Computed values

amorphous SiO2 surface bearing 4.1 OH groups per nm², reaction Mo(CO)6 → Mo(CO)5* + CO at a full inhibitor layer of 2,2,6,6-tetramethyl-3,5-heptanedione (enol) (bound by Hthd + OH* → C11H19O2* + H2O; 1.4 per nm²), less one molecule per cell,, 1.45 nm² cell, gas at 10 Pa | transition-state theory on ωB97M-V//r2SCAN+rVV10 (remark: not checked against measurements; from a constrained structure, not a true saddle; one patch of a glass that a learned potential made; the slab has a lower form; with estimated vibrations) | log10(r_net / s⁻¹) per site at 150 °C, competing reactions neglected -8.6 | log10(r_net / s⁻¹) per site at 250 °C, competing reactions neglected -7.1 | log10(r_net / s⁻¹) per site at 350 °C, competing reactions neglected -6.0
amorphous Si3N4 surface with 4.3 NH2 nm⁻² and 4.3 NH nm⁻², reaction N-H* + Hf(NMe2)4 → N-Hf(NMe2)3* + HNMe2 (Hf(NMe2)4 = tetrakis(dimethylamido)hafnium) at a full inhibitor layer of 1,2,4-triazole (bound by triazole + NH2* → C2H2N3* + NH3; 3.4 per nm²), less one molecule per cell,, 1.16 nm² cell, gas at 10 Pa | transition-state theory on r2SCAN+rVV10 (remark: not checked against measurements; its edge-sharing tetrahedra may be unusually reactive; one patch of a glass that a learned potential made; the slab has a lower form; with estimated vibrations) | log10(r_net / s⁻¹) per site at 150 °C, competing reactions neglected -4.4 | log10(r_net / s⁻¹) per site at 250 °C, competing reactions neglected -4.8 | log10(r_net / s⁻¹) per site at 350 °C, competing reactions neglected -5.0